With PBEsol on HSE06 geometries, we obtain for a substitutional cobalt impurity at the lanthanum site in hexagonal lanthanum oxide (charge 0, spin 2, about Cs symmetry, nucleus: Co with 4 O at 1.83 to 1.95 Å, part of the defect and with the most spin) (remark: not checked against measurements) an e²Qq/h (⁵⁹Co) of 116 MHz.